DFT results

TbAg2Si2 (space group I4/mmm), (100) surface, 4.1 Å film | HSE06 | vacuum work function: 3.9 eV
Al3Hf3PdRh2 (space group P-62m), (10-10)-oriented surface, 12.3 Å thin film | HSE06 | vacuum work function: 4.0 eV
Bi2Pd4Sr (space group P42/mnm), (100)-oriented surface, 12.3 Å thin film | optB88-vdW | vacuum work function: 3.4 eV
RuRhAl2 (space group Fm-3m), (110) surface, 8.4 Å film | LDA | vacuum work function: 5.0 eV
AuCuSn (space group F-43m), (110)-oriented surface, 10.7 Å thin film | r²SCAN | vacuum work function: 4.6 eV
CoYb3 (space group Pnma), (100)-oriented surface, 7.1 Å thin film | HSE06 | vacuum work function: 2.5 eV
LaNiP2Rh (space group P4/nmm), (100)-oriented surface, 12.2 Å thin film | HSE06 | vacuum work function: 3.8 eV
PdSe2Sn (space group R-3m), (11-20)-oriented surface, 5.9 Å thin film | PBEsol | vacuum work function: 4.6 eV
Au4HfSc (space group C2/m), (010)-oriented surface, 8.8 Å thin film | optB88-vdW | vacuum work function: 4.4 eV
In2SnTi5 (space group I4/mmm), (100)-oriented surface, 4.1 Å thin film | r²SCAN | vacuum work function: 4.2 eV
Hf2PtSe4Te2, Bi(Te) (next to 2 Hf and 1 Pt) in a sheet, on 1 of 10 sublattice sites | r²SCAN (remark: doubtful) | vacuum work function: 4.7 eV
ordered Hf0.5Ti0.5Pd2Al (space group P-6m2), (11-20)-oriented surface, 6.3 Å thin film | r2SCAN+D3(BJ) | vacuum work function: 4.5 eV
hexagonal Si2V, (11-20)-oriented surface, 5.3 Å thin film | HSE06 | vacuum work function: 4.4 eV; vs lab value: Si2V (P6222): work function 3.2 eV (298 K)
BaCoNiP2 (space group I-4m2), (100) surface, 5.7 Å film | HSE06 | vacuum work function: 3.6 eV
Al3CoCu2 (space group P3m1), (11-20)-oriented surface, 8.2 Å thin film | LDA | vacuum work function: 4.4 eV
Pd3W, slab model of the (100) surface, ~9 Å slab cut parallel to {0001} of the hexagonal parent structure, with Pt occupying the outermost Pd sites | HSE12s | vacuum work function: 5.4 eV
Ir3Y2Zr (space group P63/mmc), (10-10)-oriented surface, 14.6 Å thin film | r2SCAN+SOC | vacuum work function: 3.5 eV
Sc2RuCo (space group P4/mmm), (110) surface, 11.1 Å film | r²SCAN | vacuum work function: 3.9 eV
AlHf4P (space group I422), (100)-oriented surface, 9.8 Å thin film | LDA | vacuum work function: 3.0 eV
Co2CuNb (space group Fm-3m), (110)-oriented surface, 6.1 Å thin film | r²SCAN | vacuum work function: 4.6 eV
Hf3Mn2Pd (space group P4/mmm), (110)-oriented surface, 9.0 Å thin film | HSE06 | vacuum work function: 4.1 eV
β-Ca3N2, (10-10)-oriented surface, 5.3 Å thin film | PBEsol | vacuum work function: 2.6 eV
SnAsSe3 (space group R3m), sheet, 1 layer | r²SCAN | vacuum work function: 5.1 eV
B2IrLa2N2Rh (space group P-4m2), (001)-oriented surface, 22.5 Å thin film | HSE06 (remark: doubtful) | vacuum work function: 1.8 eV